CdPb5Se6 (space group C2/m, monoclinic) by PBEsol => bulk modulus 55 GPa
Sn4HfS6Se4 (space group P3m1, trigonal) by r2SCAN+D3(BJ) => volume 24.1 Å³ per atom